Simulation summary

1. Ni2AuZn (C2/m): LDA+SOC N(E) within ~0.4 eV of E_F 1.094 states/eV per atom, maximum local spin moment 0.181 μ_B, largest magnitude of the atomic orbital moment μ_L 0.012 μ_B
2. YNi4Ge (Cmmm): r2SCAN-L N(E) within ~0.4 eV of E_F 0.680 states/eV per atom
3. ZrTa2Rh9 (P-3m1), +2% strain along the [11-20] axis, no transverse cell relaxation: r2SCAN N(E) within ~0.4 eV of E_F 0.658 states/eV per atom, E_strained − E_unstrained 8.426 meV/atom, uniaxial stress σ (positive in tension) 8.890 GPa
4. TiCo2Al2 (I4/mmm): rVV10+SOC N(E) within ~0.4 eV of E_F 1.025 states/eV per atom, maximum local spin moment 1.323 μ_B, largest magnitude of the atomic orbital moment μ_L 0.048 μ_B
5. Fe2AlV (Cmmm): r2SCAN (remark: doubtful: the average over energy may be far from the value at the Fermi level itself, and can even change the other way) N(E) within ~0.4 eV of E_F 0.600 states/eV per atom
6. FeSn2 (Fmmm): r2SCAN N(E) within ~0.4 eV of E_F 0.395 states/eV per atom, maximum local spin moment 2.523 μ_B [observed: FeSn2 (C16 (CuAl2 type), I4/mcm): ordered moment = 1.64 μB (for Fe, 5 K)]
7. Ti4Ru (R-3m): rev-vdW-DF2 N(E) within ~0.4 eV of E_F 1.095 states/eV per atom
8. hcp Zn: N12 N(E) within ~0.4 eV of E_F 0.252 states/eV per atom, Drude plasma energy ħω_p averaged over directions 8.791 eV, unscreened plasma energy in the basal plane 8.214 eV, intraband plasma frequency ω_p (E ∥ c) 9.843 eV, ρ_0λ averaged over transport directions 8.654 10⁻¹⁶ Ω m², bulk resistivity × MFP, basal plane 9.700 10⁻¹⁶ Ω m² [observed: plasma energy = 10.01 eV, plasma energy = 10 eV]
9. BaSr2ZrAl2O9 (P-3m1), +1% (0001) biaxial strain: MS1 N(E) within ~0.4 eV of E_F 0.600 states/eV per atom
10. Cr2MoMn (R-3m): PBEsol (remark: doubtful) N(E) within ~0.4 eV of E_F 1.350 states/eV per atom, electron spin polarization in an energy window around E_F 16.00 %, G_H 117.0 GPa, Hill Young's modulus E_H 296.6 GPa, C11 363.0 GPa, C12 131.2 GPa
11. ordered Ag2Sn0.5Ge0.5 (P1): PBEsol N(E) within ~0.4 eV of E_F 0.332 states/eV per atom, max. Γ phonon freq. (computed cell) 147.1 cm-1, mixing enthalpy with respect to C2/m Ag2Sn and C2/m Ag2Ge -1.553 meV/atom
12. PtMn (P4/mmm), +1.5% (110) biaxial strain: PBEsol+SOC N(E) within ~0.4 eV of E_F 0.585 states/eV per atom, maximum local spin moment 3.647 μ_B, largest magnitude of the atomic orbital moment μ_L 0.036 μ_B [observed: unstrained PtMn (P4/mmm): ordered moment = 4.3 μB (for Mn, neutron diffraction)]
13. BaCaAu4Si4 (Cmmm): HSE06 N(E) within ~0.4 eV of E_F 0.278 states/eV per atom, max. Γ phonon freq. (computed cell) 398.3 cm-1, mixing enthalpy with respect to I4/mmm CaAu2Si2 and I4/mmm BaAu2Si2 12.87 meV/atom
14. Zr2Pt2Se7Te (P3m1), +1.5% strain along the [1-100] axis, no transverse cell relaxation: LDA N(E) within ~0.4 eV of E_F 0.278 states/eV per atom
15. ordered LaAs0.5Sb0.5 (R-3m): LDA N(E) within ~0.4 eV of E_F 0.214 states/eV per atom
16. Hf3As4 (I-43d): LAK N(E) within ~0.4 eV of E_F 0.147 states/eV per atom
17. Ta2CrMnCo2 (C2/m): PBEsol N(E) within ~0.4 eV of E_F 1.220 states/eV per atom, electron spin polarization in an energy window around E_F -3.12 %, G_H 121.3 GPa, Hill Young's modulus E_H 315.2 GPa, max. Γ phonon freq. (computed cell) 339.1 cm-1, maximum local spin moment 0.503 μ_B
18. LaCr2Si2C (P4/mmm): LDA N(E) within ~0.4 eV of E_F 0.776 states/eV per atom
19. BaSrMg2Si2 (P4mm): r2SCAN N(E) within ~0.4 eV of E_F 0.098 states/eV per atom
20. Au10CoNi (I4/mmm): r2SCAN (remark: not the ground state) N(E) within ~0.4 eV of E_F 0.425 states/eV per atom, electron spin polarization in an energy window around E_F -30.61 %, maximum local spin moment 2.218 μ_B
21. HfCu3SeS3 (R3m): r2SCAN N(E) within ~0.4 eV of E_F 0.712 states/eV per atom, max. Γ phonon freq. (computed cell) 381.5 cm-1, mixing enthalpy with respect to P-43m HfCu3S4 and P-43m HfCu3Se4 -3.534 meV/atom
22. Zr4CoNi (I422): PBEsol N(E) within ~0.4 eV of E_F 1.171 states/eV per atom, max. Γ phonon freq. (computed cell) 216.7 cm-1, mixing enthalpy with respect to I4/mcm Zr2Co and I4/mcm Zr2Ni 0.465 meV/atom
23. B6C (R-3m): PBEsol N(E) within ~0.4 eV of E_F 0.157 states/eV per atom
24. Ta2MoAlN2 (P4/nmm): HSE03 N(E) within ~0.4 eV of E_F 0.256 states/eV per atom